GGA-PBEsol gives Si-doped antipolar orthorhombic Pbca ZrO2 with 6.25% of the cation sites occupied by Si (coherent with the (111) plane of the polar phase at -1% biaxial strain, in its own most stable orientation, one SQS supercell (Zr30Si2O64)) (remark: not checked against measurements) a relative energy (polar Pca2_1 film = 0) of 14.5 meV per formula unit.
r2SCAN+rVV10 predicts that tetragonal-phase HfO2 with space group P42/nmc (lattice-matched to the polar phase's (001) plane under -3% biaxial strain, in its own preferred orientation by energy) (remark: this method missed its lab check) has a relative energy (polar Pca2_1 film = 0) of 45.9 meV per formula unit.